DFT results

F-containing O vacancy near the SiO2 interface with the 4H-SiC(11-20) face, 0.6 Å from interface 1 on the amorphous SiO2 side by hybrid DFT (HSE06) (remark: one site in one model; not checked against measurements) => binding energy (positive if bound) relative to interstitial F 5.4 Å into the amorphous SiO2 (Fermi level at the VBM of 4H-SiC) 5.26 eV, binding energy (positive if bound) relative to interstitial F 5.4 Å into the amorphous SiO2 (Fermi level at mid-gap of 4H-SiC) 2.26 eV, binding energy (positive if bound) relative to interstitial F 5.4 Å into the amorphous SiO2 (Fermi level at the CBM of 4H-SiC) 0.59 eV